compound & system & functional & remark & isotropic ²⁷Al hyperfine coupling a [MHz] & axial ²⁷Al hyperfine coupling b (A∥ = a + 2b) [MHz] \\
\hline
aluminum nitride (AlN) & boron–nitrogen complex ($\mathrm{B_{Al}}$–$\mathrm{N_{i}}$), charge +1, spin 1, about Cs symmetry, nucleus: Al with 4 N at 1.84 to 1.89 Å, 2.66 Å from the atom with the most spin, mean of 2 alike & PBEsol on HSE06 geometries & the ground state is unsure; the isotropic part lacks core polarization & 29.4 & 4.52 \\
α-Al$_2$O$_3$ & iridium on the aluminum site ($\mathrm{Ir_{Al}}$), charge +1, spin 1/2, about C3 symmetry, nucleus: Al with 6 O at 1.83 to 2.01 Å, 2.85 Å from the atom with the most spin, mean of 3 alike & HSE06 & the isotropic part lacks core polarization & 5.74 & 0.90 \\